Computed values

With r2SCAN+rVV10, we obtain for V2TeSe3 (P-6m2) an intraband plasma frequency of 0.74 eV, a root mean square (RMS) electron velocity on the Fermi surface of 2.07 ×10⁵ m/s, a ρ0λ product of 200 ×10⁻¹⁶ Ω m², a minimum plasma frequency of 0.03 eV, a maximum plasma frequency of 0.90 eV and a figure of merit ρλ along the optimal transport axis of 133 ×10⁻¹⁶ Ω m².
Calculations on La3Al9Ge2 (Immm) with r2SCAN yield an intraband plasma frequency of 4.26 eV, a root mean square (RMS) electron velocity on the Fermi surface of 6.23 ×10⁵ m/s, a ρ0λ product of 18.3 ×10⁻¹⁶ Ω m², a minimum plasma frequency of 3.51 eV, a maximum plasma frequency of 4.67 eV and a figure of merit ρλ along the optimal transport axis of 16.2 ×10⁻¹⁶ Ω m².
Calculations on BaAg2Ga intermetallic (P6_3/mmc) with r2SCAN yield an intraband plasma frequency of 4.94 eV, a root mean square (RMS) electron velocity on the Fermi surface of 6.99 ×10⁵ m/s, a ρ0λ product of 16.3 ×10⁻¹⁶ Ω m², a minimum plasma frequency of 1.93 eV, a maximum plasma frequency of 5.89 eV and a figure of merit ρλ along the optimal transport axis of 11.8 ×10⁻¹⁶ Ω m².
Calculations on calcium nickel copper phosphide (CaNiCuP2) (I-4m2) with r2SCAN yield an intraband plasma frequency of 4.30 eV, a root mean square (RMS) electron velocity on the Fermi surface of 6.45 ×10⁵ m/s, a ρ0λ product of 17.3 ×10⁻¹⁶ Ω m², a minimum plasma frequency of 4.26 eV, a maximum plasma frequency of 4.37 eV and a figure of merit ρλ along the optimal transport axis of 16.1 ×10⁻¹⁶ Ω m².
Calculations on Ti2MnPt3 intermetallic (P4/mmm) with r2SCAN yield an intraband plasma frequency of 3.81 eV, a root mean square (RMS) electron velocity on the Fermi surface of 4.51 ×10⁵ m/s, a ρ0λ product of 16.7 ×10⁻¹⁶ Ω m², a minimum plasma frequency of 3.12 eV, a maximum plasma frequency of 4.11 eV and a figure of merit ρλ along the optimal transport axis of 14.7 ×10⁻¹⁶ Ω m².
Calculations on Rh2Al9 intermetallic (P2_1/c) with r2SCAN yield an intraband plasma frequency of 3.40 eV, a root mean square (RMS) electron velocity on the Fermi surface of 5.66 ×10⁵ m/s, a ρ0λ product of 26.3 ×10⁻¹⁶ Ω m², a minimum plasma frequency of 2.66 eV, a maximum plasma frequency of 4.06 eV and a figure of merit ρλ along the optimal transport axis of 19.7 ×10⁻¹⁶ Ω m².
With r2SCAN, we obtain for YInGaSn (Pmmm) an intraband plasma frequency of 6.38 eV, a root mean square (RMS) electron velocity on the Fermi surface of 9.79 ×10⁵ m/s, a ρ0λ product of 12.8 ×10⁻¹⁶ Ω m², a minimum plasma frequency of 5.81 eV, a maximum plasma frequency of 6.98 eV and a figure of merit ρλ along the optimal transport axis of 10.8 ×10⁻¹⁶ Ω m².
With r2SCAN, we obtain for Y2Pd3GaSn4 (P-4m2) an intraband plasma frequency of 3.82 eV, a root mean square (RMS) electron velocity on the Fermi surface of 7.03 ×10⁵ m/s, a ρ0λ product of 25.1 ×10⁻¹⁶ Ω m², a minimum plasma frequency of 2.26 eV, a maximum plasma frequency of 4.40 eV and a figure of merit ρλ along the optimal transport axis of 19.6 ×10⁻¹⁶ Ω m².
Calculations on Sc8Cu2Ga intermetallic (C2/m) with r2SCAN yield an intraband plasma frequency of 1.61 eV, a root mean square (RMS) electron velocity on the Fermi surface of 1.62 ×10⁵ m/s, a ρ0λ product of 34.0 ×10⁻¹⁶ Ω m², a minimum plasma frequency of 1.16 eV, a maximum plasma frequency of 2.15 eV and a figure of merit ρλ along the optimal transport axis of 21.9 ×10⁻¹⁶ Ω m².
With r2SCAN, we obtain for YHf2NiCu2Al3 (Amm2) an intraband plasma frequency of 3.18 eV, a root mean square (RMS) electron velocity on the Fermi surface of 3.37 ×10⁵ m/s, a ρ0λ product of 17.4 ×10⁻¹⁶ Ω m², a minimum plasma frequency of 2.81 eV, a maximum plasma frequency of 3.66 eV and a figure of merit ρλ along the optimal transport axis of 13.1 ×10⁻¹⁶ Ω m².
Calculations on Sr4In3 intermetallic (R-3) with r2SCAN yield an intraband plasma frequency of 2.24 eV, a root mean square (RMS) electron velocity on the Fermi surface of 3.35 ×10⁵ m/s, a ρ0λ product of 35.6 ×10⁻¹⁶ Ω m², a minimum plasma frequency of 2.17 eV, a maximum plasma frequency of 2.37 eV and a figure of merit ρλ along the optimal transport axis of 31.6 ×10⁻¹⁶ Ω m².
Calculations on scandium palladium carbide (Sc6PdC4) (Cmcm) with r2SCAN yield an intraband plasma frequency of 2.28 eV, a root mean square (RMS) electron velocity on the Fermi surface of 4.67 ×10⁵ m/s, a ρ0λ product of 47.5 ×10⁻¹⁶ Ω m², a minimum plasma frequency of 0.15 eV, a maximum plasma frequency of 3.93 eV and a figure of merit ρλ along the optimal transport axis of 16.0 ×10⁻¹⁶ Ω m².
Calculations on SrAg intermetallic (Pnma) with r2SCAN yield an intraband plasma frequency of 3.73 eV, a root mean square (RMS) electron velocity on the Fermi surface of 5.73 ×10⁵ m/s, a ρ0λ product of 21.1 ×10⁻¹⁶ Ω m², a minimum plasma frequency of 3.10 eV, a maximum plasma frequency of 4.13 eV and a figure of merit ρλ along the optimal transport axis of 17.5 ×10⁻¹⁶ Ω m².
Calculations on nickel germanide (Ni5Ge) (Cmme) with r2SCAN yield an intraband plasma frequency of 2.55 eV, a root mean square (RMS) electron velocity on the Fermi surface of 1.67 ×10⁵ m/s, a ρ0λ product of 14.5 ×10⁻¹⁶ Ω m², a minimum plasma frequency of 1.98 eV, a maximum plasma frequency of 2.97 eV and a figure of merit ρλ along the optimal transport axis of 11.2 ×10⁻¹⁶ Ω m².
Calculations on strontium rhodium silicide (SrRh2Si) (Pmmn) with r2SCAN yield an intraband plasma frequency of 3.02 eV, a root mean square (RMS) electron velocity on the Fermi surface of 4.22 ×10⁵ m/s, a ρ0λ product of 24.3 ×10⁻¹⁶ Ω m², a minimum plasma frequency of 2.01 eV, a maximum plasma frequency of 3.61 eV and a figure of merit ρλ along the optimal transport axis of 18.3 ×10⁻¹⁶ Ω m².
Calculations on Mg16MoAl12 intermetallic (R3m) with r2SCAN yield an intraband plasma frequency of 2.52 eV, a root mean square (RMS) electron velocity on the Fermi surface of 3.68 ×10⁵ m/s, a ρ0λ product of 32.2 ×10⁻¹⁶ Ω m², a minimum plasma frequency of 2.47 eV, a maximum plasma frequency of 2.62 eV and a figure of merit ρλ along the optimal transport axis of 28.9 ×10⁻¹⁶ Ω m².
With r2SCAN, we obtain for Fe4Ni15Ir (P4/mmm) an intraband plasma frequency of 5.23 eV, a root mean square (RMS) electron velocity on the Fermi surface of 3.91 ×10⁵ m/s, a ρ0λ product of 10.2 ×10⁻¹⁶ Ω m², a minimum plasma frequency of 4.85 eV, a maximum plasma frequency of 5.41 eV and a figure of merit ρλ along the optimal transport axis of 9.06 ×10⁻¹⁶ Ω m².
With r2SCAN, we obtain for YMgNi4 intermetallic (F-43m) an intraband plasma frequency of 3.61 eV, a root mean square (RMS) electron velocity on the Fermi surface of 3.45 ×10⁵ m/s, a ρ0λ product of 13.9 ×10⁻¹⁶ Ω m² and a transport spin polarisation of -26 %.
With r2SCAN, we obtain for calcium platinum phosphide (CaPt3P) (I4mm) an intraband plasma frequency of 3.86 eV, a root mean square (RMS) electron velocity on the Fermi surface of 3.84 ×10⁵ m/s, a ρ0λ product of 13.5 ×10⁻¹⁶ Ω m², a minimum plasma frequency of 3.45 eV, a maximum plasma frequency of 4.58 eV and a figure of merit ρλ along the optimal transport axis of 9.55 ×10⁻¹⁶ Ω m².
With r2SCAN, we obtain for LaAg2Ga intermetallic (Amm2) an intraband plasma frequency of 3.06 eV, a root mean square (RMS) electron velocity on the Fermi surface of 3.95 ×10⁵ m/s, a ρ0λ product of 22.3 ×10⁻¹⁶ Ω m², a minimum plasma frequency of 2.71 eV, a maximum plasma frequency of 3.29 eV and a figure of merit ρλ along the optimal transport axis of 19.6 ×10⁻¹⁶ Ω m².
Calculations on Zr3Ru intermetallic (Immm) with r2SCAN yield an intraband plasma frequency of 4.23 eV, a root mean square (RMS) electron velocity on the Fermi surface of 3.80 ×10⁵ m/s, a ρ0λ product of 11.3 ×10⁻¹⁶ Ω m², a minimum plasma frequency of 3.77 eV, a maximum plasma frequency of 4.60 eV and a figure of merit ρλ along the optimal transport axis of 9.56 ×10⁻¹⁶ Ω m².
Calculations on Rh2CuAl8 intermetallic (C2/m) with r2SCAN yield an intraband plasma frequency of 4.49 eV, a root mean square (RMS) electron velocity on the Fermi surface of 6.60 ×10⁵ m/s, a ρ0λ product of 17.4 ×10⁻¹⁶ Ω m², a minimum plasma frequency of 3.79 eV, a maximum plasma frequency of 5.15 eV and a figure of merit ρλ along the optimal transport axis of 14.0 ×10⁻¹⁶ Ω m².
With r2SCAN, we obtain for CaRh2Ga5 intermetallic (Immm) an intraband plasma frequency of 4.60 eV, a root mean square (RMS) electron velocity on the Fermi surface of 6.20 ×10⁵ m/s, a ρ0λ product of 15.1 ×10⁻¹⁶ Ω m², a minimum plasma frequency of 3.86 eV, a maximum plasma frequency of 5.55 eV and a figure of merit ρλ along the optimal transport axis of 10.7 ×10⁻¹⁶ Ω m².
With r2SCAN+rVV10, we obtain for Y4GeBiTe2 (P2/m) an intraband plasma frequency of 3.45 eV, a root mean square (RMS) electron velocity on the Fermi surface of 7.11 ×10⁵ m/s, a ρ0λ product of 29.6 ×10⁻¹⁶ Ω m², a minimum plasma frequency of 3.34 eV, a maximum plasma frequency of 3.58 eV and a figure of merit ρλ along the optimal transport axis of 28.5 ×10⁻¹⁶ Ω m².
Calculations on Ta2NiGa3 (P63/mmc) with r2SCAN yield an intraband plasma frequency of 3.13 eV, a root mean square (RMS) electron velocity on the Fermi surface of 4.03 ×10⁵ m/s, a ρ0λ product of 21.4 ×10⁻¹⁶ Ω m², a minimum plasma frequency of 2.47 eV, a maximum plasma frequency of 4.14 eV and a figure of merit ρλ along the optimal transport axis of 12.3 ×10⁻¹⁶ Ω m².
Calculations on lanthanum ruthenium boride (LaRu4B4) (P4_2/n) with r2SCAN yield an intraband plasma frequency of 2.23 eV, a root mean square (RMS) electron velocity on the Fermi surface of 1.78 ×10⁵ m/s, a ρ0λ product of 18.9 ×10⁻¹⁶ Ω m², a minimum plasma frequency of 2.06 eV, a maximum plasma frequency of 2.55 eV and a figure of merit ρλ along the optimal transport axis of 14.5 ×10⁻¹⁶ Ω m².
With r2SCAN, we obtain for Mg2WPt9 intermetallic (P4/mmm) an intraband plasma frequency of 3.36 eV, a root mean square (RMS) electron velocity on the Fermi surface of 3.34 ×10⁵ m/s, a ρ0λ product of 16.4 ×10⁻¹⁶ Ω m², a minimum plasma frequency of 2.36 eV, a maximum plasma frequency of 3.76 eV and a figure of merit ρλ along the optimal transport axis of 13.4 ×10⁻¹⁶ Ω m².
Calculations on CaZn3Sb3 (P63/m) with r2SCAN+rVV10 yield an intraband plasma frequency of 2.45 eV, a root mean square (RMS) electron velocity on the Fermi surface of 3.96 ×10⁵ m/s, a ρ0λ product of 34.5 ×10⁻¹⁶ Ω m², a minimum plasma frequency of 2.03 eV, a maximum plasma frequency of 3.13 eV and a figure of merit ρλ along the optimal transport axis of 21.0 ×10⁻¹⁶ Ω m².
Calculations on LaAu2Zn6 (P4/mmm) with r2SCAN yield an intraband plasma frequency of 6.34 eV, a root mean square (RMS) electron velocity on the Fermi surface of 9.48 ×10⁵ m/s, a ρ0λ product of 12.0 ×10⁻¹⁶ Ω m², a minimum plasma frequency of 4.44 eV, a maximum plasma frequency of 7.10 eV and a figure of merit ρλ along the optimal transport axis of 9.57 ×10⁻¹⁶ Ω m².
With r2SCAN, we obtain for silver magnesium fluoride (Ag5Mg3F12) (P-62m) an intraband plasma frequency of 0.67 eV, a root mean square (RMS) electron velocity on the Fermi surface of 0.70 ×10⁵ m/s, a ρ0λ product of 89.5 ×10⁻¹⁶ Ω m², a minimum plasma frequency of 0.40 eV, a maximum plasma frequency of 1.00 eV and a figure of merit ρλ along the optimal transport axis of 40.7 ×10⁻¹⁶ Ω m².
With r2SCAN, we obtain for chromium iridium nitride (Cr2IrN) (R3m) an intraband plasma frequency of 2.64 eV, a root mean square (RMS) electron velocity on the Fermi surface of 2.55 ×10⁵ m/s, a ρ0λ product of 21.3 ×10⁻¹⁶ Ω m², a minimum plasma frequency of 1.44 eV, a maximum plasma frequency of 3.06 eV and a figure of merit ρλ along the optimal transport axis of 16.9 ×10⁻¹⁶ Ω m².
Calculations on Mn3Co3Ga2 intermetallic (Pmmm) with r2SCAN yield an intraband plasma frequency of 3.95 eV, a root mean square (RMS) electron velocity on the Fermi surface of 3.68 ×10⁵ m/s, a ρ0λ product of 14.3 ×10⁻¹⁶ Ω m², a minimum plasma frequency of 3.79 eV, a maximum plasma frequency of 4.20 eV and a figure of merit ρλ along the optimal transport axis of 13.2 ×10⁻¹⁶ Ω m².